First-principles data

crystal	symmetry	case	method	volume [Å³/atom]
Ag3SO4F	P-43m	-3% uniaxial strain parallel to [110]	DFT-PBEsol	14
Ag2AlBSe4	I-4	-	DFT-PBEsol	21